Within r2SCAN, RhAsS (Pca21) is found to have a na of 4.051, a nb of 4.014 and a refractive index for polarisation parallel to the c-axis of 4.059.